First-principles data

| Compound | Space group | System | Theory | Remark | ω_max(Γ) [1/cm] | observed |
|---|---|---|---|---|---|---|
| Ni2Cu2In5Bi | P3m1 | - | SevenNet-l3i5 (machine-learned potential) | without LO-TO splitting | 170 | - |
| intermetallic TaRu2Co | Pmm2, #25 | - | SevenNet-l3i5 (machine-learned potential) | without LO-TO splitting | 235 | - |
| Mg2V3O8 (magnesium vanadium oxide) | C2/m, #12 | - | MACE-MPA-0 (machine-learned potential) | without LO-TO splitting | 633 | - |
| intermetallic TaCr2Mo8 | C2/m, #12 | - | DFT-PBEsol | without LO-TO splitting | 267 | - |
| LaPdAs (lanthanum palladium arsenide) | I4_1md, #109 | - | BEEF-vdW | without LO-TO splitting | 218 | - |
| intermetallic PdLi4 | Immm, #71 | - | DFT-PBEsol | without LO-TO splitting | 440 | - |
| intermetallic Y2Pt4CdGa | P-3m1, #164 | - | PET-OMat-S (machine-learned potential) | without LO-TO splitting | 182 | - |
| gray As | R-3m | +1.2% biaxial strain in the (0001) plane | DFT (LDA) | without LO-TO splitting | 230 | unstrained As (A7, R-3m): highest zone-centre phonon 257 cm⁻¹ (A1g mode, approximate, Raman spectroscopy) |
| intermetallic BaCa6 | R-3, #148 | - | PET-OMat-S (machine-learned potential) | without LO-TO splitting | 140 | - |
| CaAs2O4 | I4/mmm, #139 | - | DFT-PBEsol | without LO-TO splitting | 841 | - |
| Y2Co4Si3P | P4mm, #99 | - | PET-OMat-S (machine-learned potential) | without LO-TO splitting | 404 | - |
| cadmium zirconate | Pnma, #62 | - | SOGGA | without LO-TO splitting | 746 | - |